Calculated properties

According to HSE06, CdRhNiPb (F-43m) has a volume of 16 Å³ per atom.

At the EAM (force field) level, cubic Ti2WNi (Fm-3m) (remark: without LO-TO splitting) shows a highest phonon wavenumber at q = 0 (without LO–TO splitting) of 247 cm⁻¹.

According to v2-sregTM, LaNiAl4Ge2 (R-3m) (+1% biaxial strain in the (0001) plane) has a computed band gap of 0.0 eV.

According to r2SCAN, RbCa2Cl5 (Immm) (+2.4% shear strain between [010] and [100]) has a lowest optical-branch frequency at the BZ center (negative for an imaginary mode) of 42.59 cm⁻¹.

According to HISS, tetragonal Li2CaSiS4 (I-42m) has a computed smallest valence-to-conduction band gap at the same k-point of 4.211 eV.

According to PBEsol, KCaSb (P4/nmm) has an enthalpy of formation of -0.8 eV per atom.

According to r2SCAN, tetragonal Rb2In2PbSn (P4mm) (remark: doubtful) has a density of states within about 0.4 eV of the Fermi energy of 0.240 states/eV per atom.

At the r2SCAN level, Ba2LaRuO6 (R-3) (remark: not the ground state) shows a lowest optical-branch frequency at the BZ center (negative for an imaginary mode) of 37.32 cm⁻¹.

At the HSE06 level, D022 TaAl3 (I4/mmm) (-1.5% biaxial strain in the (100) plane) shows a density of states within about 0.2 eV of the Fermi energy of 0.102 states/eV per atom, a strain-induced change in total energy of 6.924 meV atom⁻¹ and an average in-plane stress (tensile positive) of -4.888 GPa.

According to PBEsol, orthorhombic NbWAl (Fmm2) has a ρ(300 K) of 34 μΩ cm.

According to r2SCAN-L, trigonal SrOs2O6 (P-31m) ((0001)-plane biaxial strain: +1%) has a volume of 14 Å³ per atom.

At the HISS level, orthorhombic RePd2 (Cmcm) shows a computed band gap of 0.0 eV.